Calculated properties

At the DFT-PBE level, W2Ta (Fmmm) shows an average DOS within approximately ±0.2 eV of the Fermi level of 0.441 states/eV per atom and a mean carrier speed at the Fermi energy of 7.774 10⁵ m/s.
According to PBE+D3, the (001) facet of B1 KCl (9.4 Å thick film) has a calculated lowest direct bandgap of 5.060 eV. In experiments on bulk KCl (Fm-3m), the band gap is 8.4 eV (direct).
At the DFT-PBEsol level, ZnHgMgTe3 (P3m1) (remark: without LO-TO splitting) shows an ω_max(Γ) of 259 cm^-1.
According to PET-MAD-S 1.6+D3(BJ) (machine-learned potential), a sheet of Al6Te2SSe3 (remark: doubtful: the cell and its end members may not have kept one structure) has a mixing energy relative to isostructural Al2TeSe and Al2SSe sheets of -9.752 meV/atom.
According to DFT-PBEsol, In_Sn (site 2 of 3) in ordered Sn0.75Ge0.25O2 (P2) (1 out of 6) has a net spin magnetisation per cell of 1 Bohr magnetons and a maximum local spin moment of 0.108 Bohr magnetons.
According to MS2, the (010) facet of Al2GaAs2P (Cm) (4.0 Å thick film) has an E_vac − E_VBM of 5.89 eV.
According to DFT-PBE, NbTa2C2 (R-3m) has a cell length a of 3.154 Å and a c-axis lattice parameter of 22.46 Å.
According to DFT-r2SCAN, ScY3B8 (P6/mmm) has an average volume per atom of 11.7 Å³ per atom.